crystal	space group	system	method	result
tetragonal CaSc4Zn5	No. 123	-	PET-OMat-S (machine-learned potential)	heat of formation -0.34 eV atom⁻¹
tetragonal Cs3NbO8	No. 121	neutral O vacancy defect (VO) (site 1 of 2), simulation box of 24 atoms	r2SCAN	average outward breathing displacement of the defect's nearest neighbours -0.748 Å; maximum atomic displacement in the host lattice 0.750 Å